DFT results

Calculations on C on Al's site next to Zn on Al's site in alpha-Al2O3 (R-3c) (charge +3, spin 3/2, about C3 symmetry, nucleus: O with 4 Al at 1.87 to 2.00 Å, 2.28 Å from the atom with the most spin, mean of 3 alike) with DD-PBE0 on HSE06 geometries (remark: a state with opposed spins is lower; the ground state is unsure) yield an isotropic hyperfine interaction with the oxygen-17 nucleus of -11.2 MHz, an axial component of the ¹⁷O hyperfine tensor, (A∥ − A_iso)/2 of -8.46 MHz, a ¹⁷O quadrupole coupling constant of 3.14 MHz and a Voronoi atomic spin population ρ of 0.143 electrons.
With DD-PBE0 on HSE06 geometries, we obtain for a Ta–N defect pair (Ta_Hf–N_O) in o-hafnium oxide (Pca2_1, no. 29) (charge +1, spin 1/2, on the O site with 3 Hf at a mean 2.10 Å, about C1 symmetry, nucleus: O with 1 Ta at 2.07 Å and 2 Hf at 2.08 to 2.18 Å, 2.63 Å from the atom with the most spin) (remark: the electron may be partly the host's own) an isotropic hyperfine interaction with the oxygen-17 nucleus of -7.12 MHz, an axial component of the ¹⁷O hyperfine tensor, (A∥ − A_iso)/2 of -6.40 MHz, a ¹⁷O quadrupole coupling constant of 1.99 MHz and a Voronoi atomic spin population ρ of 0.035 electrons.